Simulation summary

Q: What does HISS give for a near-interface Si dangling bond with three C back-bonds at SiO2 on both polar faces of 4H-SiC, in model 3 (0.6 Å into the 4H-SiC from interface 1, the Si face, (0001), of 4H-SiC against SiO2, total charge +1, reaction: Si-H + H on an anion → bare Si + H2) (remark: one path at one site in one model; the reactants have a lower arrangement; the same calculation in HSE06 missed its lab check)?
A: The energy of the initial state relative to the neutral dangling bond alone, H2 in the gas and a hole at the valence edge of 4H-SiC is -2.38 eV.